Calculated properties

HSE06 on r2SCAN geometries run on low-density a-InGaZnO4 (ρ = 5.24 g/cm³), In atom (bonded to 5 O; 3.44 Å from the defect) at interstitial H (charge -1; as H on metal; nearest metals Ga at 1.6 Å, Zn at 1.7 Å, In at 3.3 Å, Ga at 3.4 Å and In at 3.4 Å) (remark: such values missed their lab check, which had only other elements; a learned potential made the glass; usually not the lowest form at this charge) finished: ¹¹⁵In quadrupolar coupling constant C_Q = -305 MHz
HSE06 on r2SCAN geometries run on a-InGaZnO (In:Ga:Zn = 5:1:3), In atom (bonded to 6 O; 3.35 Å from the defect) at interstitial H (charge +1; as a hydroxyl; nearest metals Zn at 2.4 Å, In at 2.6 Å, Ga at 2.6 Å, In at 2.8 Å and In at 3.1 Å) (remark: such values missed their lab check, which had only other elements; a learned potential made the glass) finished: ¹¹⁵In quadrupolar coupling constant C_Q = -190 MHz
LAK on r2SCAN geometries run on amorphous In-Ga-Zn oxide (In:Ga:Zn = 2:1:1), In atom (bonded to 5 O; 2.70 Å from the defect) at an O vacancy (charge +2; the missing O was bonded to 2 In and 2 Zn; nearest metals Zn at 1.8 Å, Zn at 2.1 Å, In at 2.3 Å, In at 2.7 Å and Ga at 3.3 Å) (remark: such values missed their lab check, which had only other elements; a learned potential made the glass; includes a lasting rearrangement of the glass) finished: ¹¹⁵In quadrupolar coupling constant C_Q = -192 MHz
HSE06 on r2SCAN geometries run on a-InGaZnO (In:Ga:Zn = 4:1:1), In atom (bonded to 5 O at 2.06 to 2.19 Å) (the lower in coupling of 2 such), pristine structure from quench run 1 (remark: such values missed their lab check, which had only other elements; a learned potential made the glass) finished: ¹¹⁵In quadrupolar coupling constant C_Q = -151 MHz
LAK on r2SCAN geometries run on a-InGaZnO (In:Ga:Zn = 4:2:3), In atom (bonded to 6 O; 2.60 Å from the defect) at interstitial H (charge -1; as a hydroxyl; nearest metals In at 2.6 Å, In at 2.8 Å, Zn at 2.8 Å, In at 2.9 Å and Zn at 3.0 Å) (remark: such values missed their lab check, which had only other elements; a learned potential made the glass; it may ionize in a larger cell; metals trap two of the electrons, and in HSE06 such forms are almost never as stable as charge +1) finished: ¹¹⁵In quadrupolar coupling constant C_Q = 194 MHz
r2SCAN meta-GGA run on glassy In2O3, In atom (bonded to 6 O; 3.47 Å from the defect) at interstitial H (charge +1; as a hydroxyl; nearest metals In at 2.7 Å, In at 2.7 Å, In at 2.8 Å, In at 3.1 Å and In at 3.3 Å) (remark: such values missed their lab check, which had only other elements; a learned potential made the glass; includes a lasting rearrangement of the glass) finished: ¹¹⁵In quadrupolar coupling constant C_Q = -315 MHz, quadrupolar asymmetry parameter η_Q = 0.45
LAK on r2SCAN geometries run on amorphous In-Ga-O with In:Ga = 3:1, In atom (bonded to 5 O at 2.08 to 2.55 Å), pristine structure from quench run 1 (remark: such values missed their lab check, which had only other elements; a learned potential made the glass) finished: ¹¹⁵In quadrupolar coupling constant C_Q = -284 MHz
HSE06 on r2SCAN geometries run on a-InGaZnO (In:Ga:Zn = 3:1:2), In atom (bonded to 6 O; 2.73 Å from the defect) at an O vacancy holding two H (charge +2; as one H on metal and a hydroxyl; the missing O was bonded to 2 In, 1 Ga and 1 Zn; nearest metals In at 2.0 Å, In at 2.2 Å, Ga at 2.2 Å, Zn at 2.9 Å and Ga at 3.4 Å) (remark: such values missed their lab check, which had only other elements; a learned potential made the glass) finished: ¹¹⁵In quadrupolar coupling constant C_Q = -175 MHz
r2SCAN meta-GGA run on a-InGaZnO (In:Ga:Zn = 3:1:1), In atom (bonded to 5 O at 2.10 to 2.27 Å), pristine structure from quench run 3 (remark: such values missed their lab check, which had only other elements; a learned potential made the glass) finished: ¹¹⁵In quadrupolar coupling constant C_Q = 185 MHz, quadrupolar asymmetry parameter η_Q = 0.78
LAK on r2SCAN geometries run on amorphous In-Ga-Zn oxide (In:Ga:Zn = 2:2:1), In atom (bonded to 5 O; 3.66 Å from the defect) at interstitial H (charge +1; as a hydroxyl; nearest metals Zn at 2.3 Å, Zn at 2.5 Å, In at 2.7 Å, Ga at 2.9 Å and Ga at 3.0 Å) (remark: such values missed their lab check, which had only other elements; a learned potential made the glass; includes a lasting rearrangement of the glass) finished: ¹¹⁵In quadrupolar coupling constant C_Q = 329 MHz